Computed values

B8 BaO, ε_[1-100] = -2.4%, uniaxial by PBEsol -> cell volume per atom 19.7 Å³ per atom
tetragonal ZrIn3 [#139], +2.4% isotropic strain within the (001) plane by r2SCAN+D3(BJ)-ATM -> cell volume per atom 22.8 Å³ per atom
tetragonal CuZn3 [#139] by N12 -> cell volume per atom 13.3 Å³ per atom
NaNCO [Cmcm] by rVV10 -> cell volume per atom 14.0 Å³ per atom
orthorhombic In3Ga3SbAs5 [#25] by r2SCAN -> cell volume per atom 26.6 Å³ per atom
trigonal Au2CrO2 [#164], -0.5% isotropic strain within the (0001) plane by HSE06 -> cell volume per atom 13.0 Å³ per atom
Ba2MgAu [Amm2] by PBEsol -> cell volume per atom 36.3 Å³ per atom
Ta3W2Mo [P4/mmm] by SevenNet-l3i5 (machine-learned potential) -> cell volume per atom 17.0 Å³ per atom